Relaxed structures from a DFT study of Ge on Si's site at the C core of the 90° Shockley partial in SiC (F-43m)

They can include metastable forms and reference structures, such as a clean host or a free molecule. Learned potentials proposed many of the starting structures, and made any amorphous part.

The defect in the dipole's cell (C288GeSi287), relaxed in r2SCAN:
576
Lattice="15.0888 -15.1411 0.0158 16.9147 15.1411 -0.0209 0 0 12.3218" pbc="T T T"
Si 17.457 -12.285 0.011
C 12.053 -10.414 0.01
Si 13.836 -9.778 0.01
C 8.442 -7.879 0.017
C 13.822 -7.883 0.007
Si 15.606 -7.255 0.006
C 15.64 -5.364 0.007
C 20.927 -5.381 0.005
Si 22.702 -4.788 0.037
Si 6.6 -4.693 0.011
Si 17.426 -4.734 0.005
C 22.753 -2.9 0.024
C 27.847 -2.917 0.008
C 6.524 -2.803 0.006
C 17.537 -2.845 0.001
Si 2.874 -2.195 0.011
Si 14.033 -2.197 0.002
C 2.615 -0.308 0.032
C 14.294 -0.314 0.003
Si 0.81 0.322 0.004
Si 6.05 0.361 0.017
C 16.279 2.211 -0.002
C 27.268 2.159 0.006
Si 18.08 2.844 -0.006
Si 29.043 2.83 -0.006
Si 12.825 2.897 -0.001
C 18.154 4.734 0
C 23.549 4.686 0.029
C 12.868 4.763 0.005
Si 25.351 5.334 0.005
Si 14.63 5.377 0.002
Si 19.95 5.357 0.005
C 9.345 7.231 0.004
C 14.637 7.255 0.005
C 19.967 7.255 0.002
Si 11.107 7.849 0.021
Si 16.401 7.888 0
Si 21.756 7.89 0.007
C 16.364 9.775 -0.004
C 21.731 9.791 -0.004
Si 12.834 10.354 0.008
Si 18.128 10.41 -0.007
C 18.03 12.299 -0.015
Si 14.471 12.908 -0.017
Si 10.914 0.499 0.138
Si 23.544 2.76 0.066
C 11.092 9.713 0.053
Si 24.524 -2.323 0.171
C 25.057 -0.498 0.607
Si 8.814 0.504 1.165
C 26.591 -0.493 1.317
C 9.41 -2.732 1.448
C 13.052 -12.935 1.547
C 14.738 -10.406 1.549
C 20.031 -10.367 1.53
Si 16.506 -9.771 1.547
C 11.129 -7.885 1.547
C 16.491 -7.885 1.545
C 21.777 -7.883 1.537
Si 12.929 -7.253 1.548
Si 18.261 -7.251 1.544
C 12.964 -5.352 1.548
C 18.291 -5.369 1.543
C 7.55 -5.296 1.547
Si 20.066 -4.753 1.545
Si 9.367 -4.66 1.508
Si 14.769 -4.729 1.547
C 20.149 -2.868 1.54
C 14.878 -2.836 1.548
Si 11.338 -2.152 1.526
Si 16.696 -2.203 1.539
C 22.172 -0.379 1.49
C 16.936 -0.317 1.526
Si 18.761 0.312 1.498
Si 30.173 0.312 1.512
C 3.26 2.229 1.533
C 13.648 2.219 1.54
C 18.961 2.201 1.528
C 8.449 2.317 1.466
Si 15.426 2.85 1.54
Si 20.795 2.808 1.534
Si 4.982 2.904 1.516
Si 10.201 2.943 1.525
C 15.496 4.736 1.542
C 20.846 4.712 1.543
C 26.243 4.668 1.539
C 10.222 4.79 1.54
Si 6.697 5.401 1.507
Si 11.991 5.378 1.545
Si 17.275 5.369 1.54
C 17.291 7.26 1.54
C 22.667 7.255 1.55
Si 13.75 7.872 1.548
Si 19.071 7.892 1.54
C 19.042 9.788 1.536
Si 15.466 10.395 1.537
Si 20.821 10.432 1.535
C 15.371 12.281 1.524
Si 17.109 12.931 1.524
C 16.887 14.822 1.519
Si 14.814 -12.295 1.55
Si 11.131 -9.803 1.552
Si 23.548 -7.297 1.552
Si 7.544 -7.229 1.559
C 23.545 -5.448 1.566
Si 25.295 -4.839 1.627
C 3.824 -2.812 1.555
Si 21.924 -2.271 1.554
Si 26.966 -2.33 1.555
Si 5.61 -2.143 1.568
C 5.336 -0.257 1.613
C 11.757 -0.3 1.589
Si 3.48 0.344 1.564
Si 13.501 0.328 1.558
Si 26.269 2.729 1.552
Si 22.654 5.331 1.568
C 11.992 7.241 1.557
C 13.719 9.748 1.55
C 25.264 -2.995 1.715
C 24.384 2.109 1.657
Si 23.92 0.234 1.87
C 9.092 -0.277 2.893
Si 8.601 -2.104 3.021
C 29.278 -0.336 3.011
Si 21.34 0.271 3.018
Si 27.402 0.265 2.964
Si 7.578 2.946 3.014
C 7.58 4.801 3.042
C 15.714 -12.926 3.089
Si 17.464 -12.286 3.092
C 12.05 -10.421 3.089
C 17.395 -10.402 3.087
Si 13.834 -9.782 3.087
Si 19.15 -9.761 3.081
C 8.441 -7.882 3.096
C 13.823 -7.887 3.086
C 19.132 -7.888 3.082
Si 15.607 -7.256 3.085
Si 20.896 -7.274 3.08
Si 10.236 -7.23 3.084
C 15.644 -5.366 3.084
C 20.903 -5.416 3.084
C 10.256 -5.302 3.071
Si 22.67 -4.846 3.091
Si 12.079 -4.704 3.087
Si 17.43 -4.735 3.083
Si 6.652 -4.636 3.093
C 22.676 -3.019 3.089
C 27.849 -2.904 3.102
C 12.164 -2.805 3.096
C 17.535 -2.847 3.08
C 6.646 -2.668 3.092
Si 2.867 -2.197 3.089
Si 14.024 -2.191 3.09
Si 19.325 -2.223 3.077
C 2.623 -0.306 3.087
C 14.297 -0.308 3.111
C 19.547 -0.334 3.056
Si 0.822 0.323 3.071
Si 10.865 0.345 3.091
Si 16.105 0.324 3.085
C 11.016 2.234 3.059
C 16.286 2.212 3.078
C 21.658 2.159 3.096
C 27.243 2.164 3.065
C 5.822 2.351 3.068
Si 18.087 2.842 3.073
Si 29.032 2.82 3.061
Si 12.791 2.853 3.076
C 12.848 4.733 3.083
C 18.159 4.736 3.078
C 23.545 4.683 3.129
Si 25.352 5.33 3.087
Si 9.344 5.396 3.073
Si 14.62 5.362 3.082
Si 19.956 5.361 3.082
C 9.341 7.249 3.082
C 14.632 7.243 3.085
C 19.977 7.266 3.08
Si 11.11 7.845 3.102
Si 16.398 7.882 3.081
Si 21.771 7.907 3.085
C 11.095 9.697 3.129
C 16.363 9.77 3.077
C 21.762 9.831 3.076
Si 12.83 10.357 3.094
Si 18.126 10.407 3.074
C 18.026 12.296 3.065
Si 14.466 12.917 3.056
Si 6.013 0.501 3.215
Si 23.532 2.759 3.186
Si 24.357 -2.348 3.268
C 23.845 -0.513 3.732
Si 8.106 0.509 4.25
C 22.304 -0.5 4.404
C 26.733 -0.38 4.548
C 8.438 2.319 4.549
C 13.037 -12.938 4.623
Si 14.808 -12.301 4.628
C 14.734 -10.41 4.629
C 20.029 -10.364 4.63
Si 11.149 -9.78 4.629
Si 16.503 -9.775 4.627
C 11.139 -7.872 4.623
C 16.488 -7.888 4.626
C 21.779 -7.881 4.62
Si 18.258 -7.255 4.622
Si 23.549 -7.286 4.635
Si 7.543 -7.23 4.637
Si 12.934 -7.248 4.625
C 12.97 -5.352 4.621
C 18.286 -5.376 4.623
C 23.547 -5.431 4.636
C 7.549 -5.3 4.633
Si 20.059 -4.767 4.622
Si 9.364 -4.662 4.623
Si 14.772 -4.73 4.623
C 20.135 -2.892 4.62
C 3.807 -2.831 4.623
C 14.885 -2.841 4.623
C 9.402 -2.734 4.619
Si 21.906 -2.327 4.61
Si 26.96 -2.273 4.632
Si 16.697 -2.204 4.62
Si 5.575 -2.144 4.628
C 16.939 -0.318 4.62
Si 3.418 0.335 4.646
Si 13.437 0.339 4.647
Si 18.742 0.316 4.602
Si 30.153 0.309 4.571
C 3.253 2.229 4.622
C 13.637 2.221 4.621
C 18.949 2.206 4.617
Si 15.423 2.846 4.617
Si 20.775 2.823 4.62
Si 26.339 2.808 4.638
Si 4.978 2.909 4.62
Si 10.195 2.897 4.597
C 15.494 4.734 4.621
C 20.839 4.723 4.627
C 26.279 4.713 4.622
C 10.218 4.762 4.607
Si 22.647 5.343 4.649
Si 6.699 5.399 4.593
Si 11.985 5.367 4.625
Si 17.275 5.365 4.619
C 11.99 7.233 4.636
C 17.29 7.256 4.62
C 22.664 7.261 4.63
Si 13.75 7.866 4.626
Si 19.07 7.888 4.62
C 13.722 9.74 4.626
C 19.038 9.781 4.614
Si 15.465 10.396 4.615
Si 20.815 10.423 4.614
C 15.37 12.286 4.602
Si 17.11 12.932 4.602
C 16.888 14.825 4.584
Si 25.304 -4.828 4.681
C 25.279 -2.975 4.74
Si 11.295 -2.154 4.651
C 5.162 -0.282 4.682
C 11.576 -0.27 4.694
C 24.557 2.143 4.742
Si 24.988 0.259 4.955
C 7.825 -0.284 5.961
Si 21.512 0.266 6.046
Si 8.319 -2.137 6.093
C 19.634 -0.337 6.102
C 29.36 -0.339 6.126
Si 27.567 0.263 6.082
C 21.689 2.163 6.136
C 5.873 2.256 6.144
Si 7.588 2.932 6.101
C 7.579 4.788 6.127
Si 9.347 5.38 6.144
C 18.03 12.299 6.146
Si 14.471 12.908 6.143
C 15.708 -12.927 6.171
Si 17.457 -12.285 6.172
C 12.053 -10.414 6.171
C 17.394 -10.398 6.168
Si 13.835 -9.778 6.17
Si 19.147 -9.743 6.162
C 8.442 -7.879 6.177
C 13.822 -7.883 6.167
C 19.136 -7.87 6.163
Si 15.606 -7.255 6.166
Si 20.906 -7.255 6.161
Si 10.24 -7.239 6.164
C 15.64 -5.364 6.164
C 20.927 -5.381 6.166
C 10.271 -5.327 6.151
Si 22.702 -4.788 6.167
Si 6.6 -4.693 6.172
Si 12.089 -4.715 6.162
Si 17.426 -4.735 6.161
C 22.752 -2.9 6.184
C 27.847 -2.917 6.168
C 6.524 -2.803 6.167
C 12.195 -2.824 6.161
C 17.537 -2.845 6.16
Si 2.874 -2.195 6.172
Si 14.033 -2.197 6.163
Si 19.335 -2.22 6.151
C 2.615 -0.308 6.193
C 14.294 -0.314 6.164
Si 0.81 0.322 6.165
Si 16.094 0.323 6.152
Si 6.05 0.361 6.177
C 16.279 2.211 6.159
C 27.267 2.158 6.166
C 11.072 2.344 6.153
Si 18.08 2.843 6.155
Si 23.544 2.76 6.226
Si 29.043 2.83 6.155
Si 12.825 2.897 6.161
C 18.154 4.734 6.162
C 23.549 4.685 6.189
C 12.868 4.763 6.166
Si 25.351 5.333 6.165
Si 14.63 5.377 6.164
Si 19.95 5.357 6.165
C 9.346 7.231 6.15
C 14.637 7.255 6.167
C 19.967 7.255 6.163
Si 11.108 7.848 6.177
Si 16.401 7.888 6.161
Si 21.756 7.89 6.168
C 11.093 9.712 6.2
C 16.364 9.775 6.157
C 21.731 9.791 6.157
Si 12.834 10.354 6.163
Si 18.128 10.41 6.154
Si 24.523 -2.324 6.332
Si 10.914 0.499 6.299
C 25.056 -0.499 6.769
Si 8.814 0.504 7.326
C 26.591 -0.494 7.477
C 9.41 -2.732 7.609
C 22.17 -0.371 7.647
C 8.449 2.318 7.626
C 13.051 -12.935 7.707
Si 14.813 -12.296 7.711
C 14.736 -10.407 7.709
C 20.03 -10.368 7.691
Si 11.131 -9.803 7.713
Si 16.504 -9.773 7.708
C 11.129 -7.885 7.708
C 16.488 -7.886 7.705
C 21.776 -7.882 7.699
Si 12.929 -7.254 7.708
Si 18.257 -7.253 7.704
Si 23.553 -7.307 7.7
Si 7.545 -7.229 7.72
C 23.577 -5.469 7.661
C 12.965 -5.352 7.708
C 18.28 -5.371 7.699
C 7.55 -5.296 7.708
Si 20.05 -4.755 7.699
Si 9.367 -4.66 7.669
Si 14.77 -4.73 7.706
C 20.148 -2.869 7.699
C 3.824 -2.812 7.716
C 14.879 -2.837 7.708
Si 21.92 -2.258 7.707
Si 26.966 -2.33 7.715
Si 11.338 -2.151 7.687
Si 16.696 -2.204 7.7
Si 5.61 -2.144 7.729
C 16.937 -0.318 7.687
Si 3.48 0.343 7.724
Si 13.501 0.328 7.72
Si 18.762 0.312 7.659
Si 30.173 0.312 7.672
C 3.26 2.228 7.694
C 13.648 2.219 7.702
C 18.961 2.2 7.689
Si 26.269 2.729 7.713
Si 15.426 2.85 7.701
Si 20.795 2.808 7.694
Si 4.982 2.903 7.677
Si 10.2 2.945 7.685
C 15.496 4.737 7.703
C 20.846 4.712 7.704
C 26.243 4.668 7.7
C 10.22 4.793 7.699
Si 22.654 5.331 7.728
Si 6.697 5.4 7.668
Si 11.99 5.379 7.705
Si 17.275 5.369 7.702
C 11.99 7.242 7.717
C 17.291 7.26 7.702
C 22.667 7.255 7.71
Si 13.749 7.872 7.708
Si 19.071 7.892 7.701
C 13.716 9.749 7.709
C 19.041 9.788 7.697
Si 15.464 10.395 7.698
Si 20.821 10.432 7.696
C 15.371 12.281 7.685
Si 17.109 12.93 7.684
C 16.886 14.821 7.679
Si 25.307 -4.841 7.775
C 5.336 -0.257 7.774
C 11.757 -0.3 7.75
C 24.384 2.111 7.817
C 25.264 -2.997 7.875
Si 23.92 0.238 8.03
C 9.092 -0.277 9.054
Si 27.402 0.265 9.125
C 15.713 -12.928 9.25
C 12.05 -10.422 9.25
C 17.392 -10.406 9.248
Si 13.833 -9.783 9.248
Si 19.145 -9.766 9.242
C 13.822 -7.887 9.247
C 19.122 -7.897 9.243
Si 15.606 -7.257 9.246
Si 20.883 -7.286 9.24
Si 10.236 -7.229 9.245
C 15.642 -5.367 9.245
C 20.836 -5.437 9.244
C 10.256 -5.301 9.232
Si 12.08 -4.704 9.248
Si 17.427 -4.736 9.243
C 22.675 -2.96 9.248
C 17.535 -2.848 9.241
Si 2.866 -2.198 9.25
Si 19.326 -2.223 9.237
Si 8.601 -2.103 9.182
C 2.623 -0.307 9.248
C 19.548 -0.334 9.217
C 29.278 -0.336 9.172
Si 0.821 0.322 9.231
Si 16.105 0.324 9.246
Si 21.342 0.274 9.181
C 11.016 2.236 9.22
C 16.286 2.212 9.239
C 27.242 2.164 9.226
C 5.822 2.351 9.229
Si 18.087 2.842 9.234
Si 29.032 2.82 9.222
Si 7.578 2.946 9.175
Si 12.79 2.854 9.237
C 12.847 4.734 9.244
C 18.16 4.736 9.239
C 7.58 4.8 9.203
Si 25.352 5.33 9.248
Si 9.343 5.397 9.234
Si 14.619 5.362 9.243
Si 19.957 5.36 9.243
C 14.63 7.244 9.246
C 9.338 7.252 9.243
C 19.977 7.266 9.241
Si 16.397 7.883 9.242
Si 21.771 7.907 9.246
C 16.361 9.77 9.238
C 21.762 9.831 9.236
Si 18.124 10.407 9.235
C 18.025 12.296 9.225
Si 14.466 12.917 9.217
Si 17.463 -12.289 9.253
C 8.442 -7.882 9.257
Ge 22.671 -4.855 9.251
Si 6.652 -4.636 9.254
C 27.849 -2.903 9.263
C 12.165 -2.805 9.257
C 6.646 -2.668 9.253
Si 14.024 -2.191 9.251
C 14.297 -0.308 9.272
Si 10.865 0.346 9.252
C 21.658 2.161 9.257
Si 23.533 2.761 9.347
C 23.546 4.684 9.29
Si 11.108 7.846 9.263
C 11.092 9.699 9.29
Si 12.828 10.358 9.255
Si 24.364 -2.332 9.428
Si 6.013 0.501 9.376
C 23.848 -0.5 9.894
Si 8.106 0.51 10.411
C 22.306 -0.488 10.572
C 26.734 -0.379 10.71
Si 30.152 0.309 10.732
C 8.438 2.319 10.71
C 16.888 14.824 10.745
C 13.037 -12.938 10.784
Si 14.807 -12.301 10.789
C 14.733 -10.41 10.79
C 20.029 -10.365 10.791
Si 11.149 -9.78 10.79
Si 16.502 -9.776 10.788
C 11.139 -7.872 10.784
C 16.485 -7.889 10.787
C 21.778 -7.88 10.781
Si 18.254 -7.257 10.784
Si 23.553 -7.297 10.809
Si 7.543 -7.23 10.798
Si 12.934 -7.248 10.786
C 12.97 -5.352 10.783
C 18.275 -5.377 10.789
C 7.549 -5.299 10.794
Si 20.045 -4.768 10.789
Si 9.364 -4.662 10.784
Si 14.773 -4.73 10.785
C 20.136 -2.893 10.782
C 3.807 -2.831 10.784
C 14.885 -2.841 10.785
C 9.402 -2.734 10.78
Si 21.904 -2.313 10.778
Si 26.961 -2.272 10.794
Si 11.296 -2.154 10.812
Si 16.698 -2.204 10.782
Si 5.575 -2.145 10.789
C 5.162 -0.283 10.843
C 16.94 -0.319 10.782
Si 3.418 0.335 10.807
Si 13.437 0.339 10.808
Si 18.743 0.315 10.764
C 3.253 2.228 10.783
C 13.637 2.221 10.781
C 18.949 2.206 10.778
Si 15.423 2.846 10.778
Si 20.775 2.822 10.782
Si 26.339 2.81 10.799
Si 4.978 2.908 10.781
Si 10.195 2.899 10.759
C 15.494 4.734 10.782
C 20.839 4.723 10.788
C 26.279 4.714 10.783
C 10.216 4.765 10.77
Si 22.647 5.343 10.81
Si 6.698 5.399 10.754
Si 11.984 5.369 10.787
Si 17.275 5.365 10.78
C 11.988 7.235 10.799
C 17.29 7.256 10.781
C 22.664 7.261 10.791
Si 13.748 7.866 10.788
Si 19.07 7.887 10.781
C 13.718 9.741 10.789
C 19.037 9.781 10.774
Si 15.463 10.396 10.776
Si 20.815 10.423 10.775
C 15.37 12.286 10.763
Si 17.11 12.932 10.763
C 23.577 -5.452 10.862
Si 25.315 -4.828 10.854
C 25.278 -2.974 10.9
C 11.576 -0.27 10.855
C 24.558 2.148 10.905
Si 24.991 0.266 11.118
C 7.825 -0.284 12.121
Si 21.514 0.267 12.211
Si 27.568 0.264 12.243
C 15.708 -12.927 12.331
C 17.394 -10.398 12.329
Si 19.147 -9.743 12.323
C 19.136 -7.87 12.324
Si 20.906 -7.255 12.322
Si 10.241 -7.239 12.325
C 10.271 -5.327 12.312
Si 12.089 -4.715 12.323
C 12.195 -2.824 12.322
Si 19.336 -2.22 12.314
Si 8.319 -2.137 12.254
C 19.635 -0.337 12.264
C 29.361 -0.339 12.288
Si 16.094 0.323 12.313
C 21.69 2.163 12.301
C 5.873 2.256 12.305
C 11.072 2.344 12.314
Si 7.588 2.933 12.263
C 7.579 4.788 12.289
Si 9.347 5.38 12.312
